r²SCAN+rVV10 run on hydroxylated α-quartz SiO₂(101̄0) with 7.6 vicinal silanols nm⁻², etch step (*O)3Si(OH) + H2O(g) + H2O(g) → (*O)2Si(OH)2 + *OH + H2O(g) (H2O breaking the Si-O back bond, with a second H2O as the proton's relay), computational cell spanning 1.31 nm² in the surface plane finished: zero-point energy term ΔZPE in the reaction barrier from the adsorbed state = -0.03 eV, zero-point energy correction to the TS energy with respect to the isolated reactants = 0.20 eV, ΔZPE for co-adsorption of both molecules prior to reaction = 0.23 eV, vibrational zero-point energy of the separated products relative to that of the separated reactants = 0.10 eV
r²SCAN+rVV10 run on Ge(100)-(2×1), with one OH and one H on each dimer, and every OH on the same side of the row, etch step (*Ge)2(*GeH)Ge(OH) + H2O(g) → (*Ge)2Ge(OH)2 + *GeH2 (H2O breaking the Ge-Ge dimer bond), at the Ge that starts bonded to O at 1.80, Ge at 2.44, Ge at 2.45 and Ge at 2.51 Å, whose 2.51 Å bond breaks, 1.28 nm² cell finished: zero-point energy term ΔZPE in the reaction barrier from the adsorbed state = -0.03 eV, zero-point energy correction to the TS energy with respect to the isolated reactants = 0.07 eV, ZPE correction to E_ads (before reaction) = 0.1 eV, zero-point energy difference, product minus isolated reactants = 0.00 eV
r²SCAN+rVV10 run on H/Si(111) at a coverage of one H on every top-layer Si atom, etch step (*Si)3Si(CH3) + HF(g) → (*Si)2SiF(CH3) + *SiH (HF breaking the Si-Si back bond), computational cell spanning 1.15 nm² in the surface plane finished: zero-point energy term ΔZPE in the reaction barrier from the adsorbed state = -0.10 eV, zero-point energy correction to the TS energy with respect to the isolated reactants = -0.07 eV, ZPE correction to E_ads (before reaction) = 0.03 eV, zero-point energy difference, product minus isolated reactants = 0.04 eV
r²SCAN+rVV10 run on hydroxylated α-Al2O3(0001), with 15.3 bridging OH per nm², reaction O-H* + O-Al(iBu)2* → (O)2Al(iBu)* + isobutane (later ligand exchange; following O-H* + Al(iBu)3 → O-Al(iBu)2* + isobutane; the grafted Al is bonded to one O and one OH of the surface), 1.37 nm² cell finished: ZPE correction to E_a = -0.13 eV, zero-point energy correction to ΔE, products separated = 0.00 eV